trigonal Al3GaN4 [P3m1], (11-20) surface plane, 7.9 Å film
functional: HSE06@PBE
valence band maximum below the vacuum level: 6.54 eV

AgCuSnSe3 [Cm], (010) surface, 8.3 Å film
functional: DFT (PBEsol)
average nearest-neighbour interatomic distance: 2.447 angstrom
separation of the film's two opposite outermost atomic planes: 6.807 angstrom
smallest interatomic separation: 2.308 angstrom

monoclinic InN6Sc4Y [Cm], Sc-site Ti (Ti_Sc) (site 3 of 4), 1 in 8
functional: DFT (r2SCAN)
ΔE_sub: 0.99 eV

cubic silver(I) oxide [Pn-3m], (111) surface plane, 10.9 Å film
functional: DFT (r2SCAN)
surface energy per unit area: 0.65 J/m²

rhombohedral Al2Mg3O6 [R3m], neutral Mg vacancy (V_Mg) (site 2 of 3), 44-atom cell
functional: RPBE
total spin moment m_s of the cell: 2 Bohr magnetons
largest local magnetic moment (spin contribution): 0.574 Bohr magnetons

orthorhombic Ge2Si2TaW [Amm2], (010) surface plane, 7.0 Å film
functional: DFT (PBE)
DOS within ~0.2 eV of E_F: 0.671 states/eV per atom

Zr3C2N [P6322], (10-10) surface, 4.9 Å film
functional: r2SCAN+SOC
DOS within ~0.2 eV of E_F: 0.528 states/eV per atom

RuNiGeSi [Pm]
functional: SevenNet-l3i5 (machine-learned potential)
mean atomic volume: 13.7 Å^3/atom